Simulation summary

r2SCAN meta-GGA run on orthorhombic As1 Mg1 Pd2 in Pnma finished: field gradient Vzz (Mg) = 0.96 ×10²¹ V/m², field gradient's asymmetry (Mg) = 0.47, quadrupole coupling size (Mg) = 4.60 MHz, highest NQR line (Mg) = 1.33 MHz, field gradient Vzz (As) = 7.86 ×10²¹ V/m², field gradient's asymmetry (As) = 0.98
r2SCAN meta-GGA run on orthorhombic Ag2 In4 Mg5 in Pbam finished: field gradient Vzz (Ag) = -3.18 ×10²¹ V/m², field gradient's asymmetry (Ag) = 0.60
r2SCAN meta-GGA run on hexagonal Ge2 In3 Ni1 Sr3 in P-62m finished: field gradient Vzz (Sr) = -2.07 ×10²¹ V/m², field gradient's asymmetry (Sr) = 0.87, quadrupole coupling size (Sr) = 15.3 MHz, highest NQR line (Sr) = 2.38 MHz, field gradient Vzz (Ni) = 3.47 ×10²¹ V/m², field gradient's asymmetry (Ni) = 0.00
r²SCAN+U run on monoclinic Cu1 F3 H1 in P21/c finished: field gradient Vzz (Cu) = -23.0 ×10²¹ V/m², field gradient's asymmetry (Cu) = 0.07, quadrupole coupling size (Cu) = 122 MHz, highest NQR line (Cu) = 61.2 MHz, field gradient Vzz (H) = 1.41 ×10²¹ V/m², field gradient's asymmetry (H) = 0.12
r²SCAN+rVV10 run on orthorhombic NaAB in Pbca finished: field gradient Vzz (Na) = -1.13 ×10²¹ V/m², field gradient's asymmetry (Na) = 0.52, quadrupole coupling size (Na) = 2.84 MHz, highest NQR line (Na) = 1.48 MHz, field gradient Vzz (B) = -0.175 ×10²¹ V/m², field gradient's asymmetry (B) = 0.90
r²SCAN+rVV10 run on monoclinic I6 In2 K3 Rb1 in C2/m finished: field gradient Vzz (Rb) = -0.40 ×10²¹ V/m², field gradient's asymmetry (Rb) = 0.59, quadrupole coupling size (Rb) = 1.31 MHz, highest NQR line (Rb) = 0.690 MHz, field gradient Vzz (In) = -0.22 ×10²¹ V/m², field gradient's asymmetry (In) = 0.43
r²SCAN+rVV10 run on monoclinic Be1 Cs1 Pa1 Se4 in P21/m finished: field gradient Vzz (Cs) = 5.47 ×10²¹ V/m², field gradient's asymmetry (Cs) = 0.80, quadrupole coupling size (Cs) = 0.454 MHz, highest NQR line (Cs) = 0.091 MHz, field gradient Vzz (Be) = 0.127 ×10²¹ V/m², field gradient's asymmetry (Be) = 0.76
r2SCAN meta-GGA run on monoclinic As1 F1 In1 Na1 O4 in C2/c finished: field gradient Vzz (F) = 8.89 ×10²¹ V/m², field gradient's asymmetry (F) = 0.55
r2SCAN meta-GGA run on monoclinic Ba2 In1 Ir2 in C2/c finished: field gradient Vzz (Ba) = 14.2 ×10²¹ V/m², field gradient's asymmetry (Ba) = 0.95, quadrupole coupling size (Ba) = 81.1 MHz, highest NQR line (Ba) = 46.2 MHz, field gradient Vzz (In) = -13.6 ×10²¹ V/m², field gradient's asymmetry (In) = 0.62
r2SCAN meta-GGA run on tetragonal Ca1 Mg8 Rh4 in I4/mmm finished: field gradient Vzz (Ca) = 0.91 ×10²¹ V/m², field gradient's asymmetry (Ca) = 0.00, quadrupole coupling size (Ca) = 0.894 MHz, highest NQR line (Ca) = 0.192 MHz, field gradient Vzz (Rh) = -15.6 ×10²¹ V/m², field gradient's asymmetry (Rh) = 0.05
r2SCAN meta-GGA run on tetragonal Al2 Co1 Cu1 Ir2 Ti2 in P-4m2 finished: field gradient Vzz (Ti) = -0.46 ×10²¹ V/m², field gradient's asymmetry (Ti) = 0.93, quadrupole coupling size (Ti) = 2.78 MHz, highest NQR line (Ti) = 0.539 MHz, field gradient Vzz (Co) = 0.09 ×10²¹ V/m², field gradient's asymmetry (Co) = 0.00
r²SCAN+U+rVV10 run on Cs2NaCrBr6 in P-3m1 finished: field gradient Vzz (Cs) = 4.30 ×10²¹ V/m², field gradient's asymmetry (Cs) = 0.00, quadrupole coupling size (Cs) = 0.357 MHz, highest NQR line (Cs) = 0.076 MHz, field gradient Vzz (Na) = -0.32 ×10²¹ V/m², field gradient's asymmetry (Na) = 0.00